Simulation summary

Compound & Space group & System & Method & Remark & DOS near E$_F$ (about ±0.2 eV) [states/eV per atom] & Spin polarisation near the Fermi level [%] & Maximum local spin moment [μB] \\
\hline
Co4Pt5Zn & P4/mmm & (110) surface, 7.6 Å film & DFT-HSE06 & doubtful: the cells may be in different spin or electronic states, so their differences needn't come from the stated change & 0.336 & -28.86 & 2.567 \\